Simulation summary

Task: estimate the PBEsol ΔSCF on r2SCAN+rVV10 geometries result for a Cl atom (bonded to Si; accepting an H bond from O; one of 2 alike) of intact adsorbed SiCl2 on hydroxylated α-Al2O3(0001) slab carrying 15.3 bridging OH groups per square nanometer of surface (surface concentration Γ = 0.73 nm⁻²) (remark: not checked against measurements).
Answer: Cl 2p3/2 core-level shift (CLS) from the line of Cl bound to Si in gas-phase SiCl2 -2.92 eV